DFT results

When a C atom (bonded to 2 H, C and Al) of intact adsorbed AlEt3 on bare RuAl(110) surface (surface coverage 1.00 nm⁻²) is calculated with r2SCAN on r2SCAN+rVV10 geometries, the Bader atomic charge q(C) in the electronic ground state is -0.62 e, the Bader charge on C in the core-hole state, including the charge of the hole is -1.30 e and the change in adsorbate Bader electron population from the ground state to the core-hole state (overestimates electron transfer) is 0.57.
When the reaction Rh(Me-amd)* → Rh(CH3NC(CH3)NCH2)* + H* on Al/Rh-terminated RhAl(110) (Me-amd: N,N'-dimethylacetamidinate) is calculated with rev-vdW-DF2 (remark: the barrier may be too low, as DFT didn't follow the whole path), the length of the breaking C-H bond in the transition state is 1.88 Å, the imaginary frequency of the transition state (magnitude, rigid slab) is 252 cm^-1, the net charge on the adsorbate at the saddle point (Bader partitioning) is -0.78 e and the zero-point vibrational energy correction to the forward reaction barrier is -0.18 eV.
We ran PBEsol ΔSCF on r2SCAN+rVV10 geometries on an N atom (in C9H24HfN3; bonded to 2 C and Hf, and to Hf of the surface; one of 2 alike) of the adsorbed product of the step Hf(NEtMe)4 → Hf(NEtMe)3* + NEtMe* on pristine monoclinic HfO2(-111) (surface coverage 0.76 nm⁻²) (remark: not checked against measurements; the product may have lower forms) and found that its binding-energy offset of the N 1s photoemission line from that of N bonded to one Hf and 2 C in Hf(NMeEt)4 gas is 0.50 eV.
When Zn+Ta co-substituted rocksalt AlN (cation-site fractions: 25% Zn, 12.5% Ta) (0 GPa, Al30Zn12Ta6N48 quasirandom supercell, single configuration) is calculated with r2SCAN+rVV10, the cell volume per cation is 18.21 Å^3.
We ran ωB97M(2)//PBE0-D3(BJ) on the gas-phase reaction Al(CH2CHCH2)(CH3)2 → AlH(CH3)2 + CH2CCH2 (remark: the same calculation in ωB97M-V missed its lab check on main-group barriers; a bond opens before this saddle, over an unknown barrier) and found that its ΔH‡(298 K), single step is 187.6 kJ mol⁻¹.
When the gas-phase reaction Zr(iBu)4 → Zr(iBu)3 + iBu is calculated with a collision-limit estimate on ωB97M(2)//PBE0-D3(BJ) (remark: not checked against measurements), the upper bound on log10(k∞/s⁻¹) at 200 °C is -13.0, the upper bound on log10(k∞/s⁻¹) at 300 °C is -7.1 and the upper bound on log10(k∞/s⁻¹) at 400 °C is -2.9.
When a Cd-for-In substitution in ZnInGaO4 (No. 160) (each chemical potential set to the energy per atom of the pure element) is calculated with r2SCAN with HSE06 band edges (remark: not checked against measurements), the energy of defect formation with the Fermi level at the gap centre is 2.74 eV and the energetically most favorable charge state, Fermi level halfway between VBM and CBM is -1 e.
We ran r2SCAN+rVV10//rev-vdW-DF2 on PF adsorbed on the Si-terminated CoSi2(111) surface (remark: the same calculation in rev-vdW-DF2 missed its lab check) and found that its E_f [HF(g)/PH3(g)/H2(g) reference] is -1.14 eV.
When a Nb-for-Si substitution in β-Si3N4 (charge-state-specific ground-state geometry) is calculated with DFT-r2SCAN (remark: not checked against measurements), the trap level E_t − E_v (+1/0) is 2.05 eV, the ∂(ε(+1/0) − E_VBM)/∂P is 9 meV/GPa and the pressure coefficient of the (+1/0) transition level relative to the conduction band, as depth below the CBM is 5 meV/GPa.
We ran rev-vdW-DF2//r2SCAN+rVV10 on the reaction SiF4(g) → SiF3* + F* (dissociative adsorption) at the two atoms of one dimer (bare Si and bare Si) on (2×1)-reconstructed Si(001) slab with the remaining surface sites capped by H atoms (2.36 nm² surface cell) (remark: r2SCAN+rVV10 missed its lab check on barriers) and found that its barrier height ΔE‡ referenced to the adsorbed reactant state is 0.27 eV, its relative energy of the TS (separated reactants = 0) is 0.03 eV, its reverse barrier height is 1.91 eV and its overall energy barrier (largest rise from any state to a subsequent one) is 0.27 eV.
When the aqueous-phase scission of the Si-C linkage by F⁻ in the SiF3-CH3 cluster representing a low-κ organosilicate dielectric (no further explicit waters, etchant at 1 mol/L, associative path) is calculated with ωB97M-V/SMD//B3LYP-D4 (remark: this method missed its lab check; rough, as its top isn't a saddle; B3LYP-D4 and ωB97M-V disagree, so the saddle may be misplaced; with so few waters the separated reactants lie too high, so the etchant seems too reactive), the maximum Gibbs energy rise from the reactants or any minimum to a later transition state at 25 °C is 245.3 kJ mol⁻¹, the log10 k (Eyring, per bond, k in s⁻¹, 25 °C, 1 M etchant) is -30.2 and the log10 of the bimolecular Eyring rate constant per bond (L mol⁻¹ s⁻¹, 25 °C, dilute limit) is -15.5.
We ran rev-vdW-DF2//r2SCAN+rVV10 on the reaction Ga(hfac)* + Cl* + Hhfac(g) → Ga(hfac)2* + HCl(g) at a top Ga atom (originally bonded to 3 N and 2 Cl) on GaN(0001), with three Cl for every four top Ga atoms (1.05 nm² cell) (remark: not checked against measurements; a state may be metastable; crowded by its periodic images; the polar slab has an unscreened field) and found that its reaction energy for uptake of the ligand is 2.69 eV.
We ran CCSD(T)//ωB97X-D3(BJ) on the gas-phase dissociative ionization e⁻ + InEtCl2 → InEtCl⁺ + Cl + 2 e⁻ (remark: not checked against measurements) and found that its thermodynamic threshold (T = 0 K) is 10.75 eV.
We ran PBEsol ΔSCF on r2SCAN+rVV10 geometries on a surface Ta atom (bonded to 5 N, and to C of the adsorbate; 0.5 Å below the adsorbate-free surface's top heavy atom) beside reacted CF4 (split into CF2 (on Ta) and 2 × F (on Ta)) on clean c-TaN(100) with a distorted structure (surface coverage 0.65 nm⁻²) (remark: its lab check passed, but had no case like this; the thin slab distorts; the surface is metastable, as it has a lower form; the slab is probably too thin, so it may be 0.4 eV off; its calibration, in a metal, may not carry over; other products may be lower) and found that its Ta 4f7/2 BE (vs. E_F, one-point calibration to experiment) is 23.29 eV.
We ran DFT-r2SCAN on WSi2 (No. 139) (C11b-type structure, uniaxially strained normal to (100), without Poisson contraction) (remark: past the first instability in r2SCAN) and found that its elastic strain energy per atom under a tensile strain of 18% is 428.7 meV atom⁻¹, its elastic strain energy per atom under a tensile strain of 21% is 545.4 meV atom⁻¹, its elastic strain energy per atom under a tensile strain of 24% is 662.5 meV atom⁻¹ and its elastic strain energy per atom under a tensile strain of 27% is 777.7 meV atom⁻¹.
We ran rev-vdW-DF2 on O substituting for one Rh atom at a depth of 1.2 Å in Rh(110) (O moves off-site on relaxation) (remark: metastable, as the impurity lies lower away from the site) and found that its height of O relative to the top atomic plane of the clean surface is 0.54 Å, its deviation of the oxygen atom from the regular lattice position is 1.79 Å, its r(O–nearest Rh) is 1.98 Å, its partial charge on O from Bader analysis is -0.81 e and its largest atomic displacement in the host lattice is 0.48 Å.
When the etch step (*O)3Si(OH) + HF(g) + H2O(g) → (*O)2SiF(OH) + *OH + H2O(g) (HF breaking the Si-O back bond, with H2O as the proton's relay) on SiO2(101) (α-cristobalite) with a surface hydroxyl density of 4.9 nm⁻² in the form of single silanols (surface unit cell of 1.63 nm²) is calculated with ωB97M-V//r2SCAN+rVV10 with a CCSD(T) cluster correction (remark: r2SCAN+rVV10 missed its lab check on barriers), the intrinsic barrier from the adsorbed state is 1.23 eV, the transition-state energy vs. reactants at infinite separation is 0.08 eV and the transition-state energy relative to the adsorbed products is 0.49 eV.
We ran PBE0-D3(BJ)//ωB97X-D3(BJ) on gaseous InMe(nBu) (name: butyl(methyl)indium) (remark: not checked against measurements) and found that its vertical ionization energy is 6.52 eV, its adiabatic ionization energy (AIE) is 5.50 eV, its vertical EA is 0.71 eV, its electron affinity (adiabatic) is 1.19 eV and its vertical detachment energy (VDE) of the anion is 1.38 eV.
We ran r2SCAN + transition-state theory with r2SCAN vibrations on the Hf adatom on CrB-structured HfAl(001) with mixed Al–Hf termination (ideal, unreconstructed surface) (remark: this method missed its lab check on pure metals' adatoms; its lowest form is Hf on Al's site plus Al adatom; a lower path may exist; uses lower magnetic states in which it wasn't relaxed; this ideal face wouldn't be stable in equilibrium) and found that its log10 of the defect diffusivity perpendicular to [100] in cm²/s at 300 °C is -22.3.
When acetone adsorbed on hydroxylated monoclinic ZrO2(-111), with 4.5 bridging OH per nm² (coverage 0.75 per nm², intact) is calculated with r2SCAN+rVV10 (remark: a bond of the surface opens), the minimum O-Zr distance between adsorbate O and surface Zr is 2.03 Å, the minimum C-O distance between adsorbate C and surface O is 1.48 Å, the largest change in carbon-oxygen bond length on adsorption is 0.165 Å and the largest change in d(C–C) from the free to the adsorbed molecule is 0.014 Å.
When gaseous SiHClBrI⁺ (doublet, cation of: bromochloroiodosilane) is calculated with ωB97X-D3(BJ), the Si–H interatomic distance is 1.461 Å, the Si–Cl interatomic distance is 1.977 Å, the Si–Br interatomic distance is 2.206 Å, the Si–I interatomic distance is 2.469 Å, the ∠Br–Si–Cl is 115 degrees and the ∠Br–Si–H is 114 degrees.
We ran rev-vdW-DF2 on atomic C on Ni(111) and found that its nearest surface Ni distance from adsorbate C is 1.76 Å.
When a free pair of neutral sulfur and bismuth atoms (lowest unrestricted SCF solution located) is calculated with scalar-relativistic Hartree-Fock (remark: unlike r2SCAN's), the net unpaired electron count at an internuclear distance of 0.4 Å is 3 and the net unpaired electron count at an internuclear distance of 0.45 Å is 5.
We ran r2SCAN ΔSCF on r2SCAN+rVV10 geometries on a C atom (bonded to 2 H, N and C) of intact adsorbed HNEtMe on bare NiAl(110) surface (surface coverage 1.08 nm⁻²) (remark: its lab check passed, but had no case like this; the hole is probably overscreened in this small cell) and found that its C 1s BE (vs. E_F, one-point calibration to experiment) is 286.06 eV.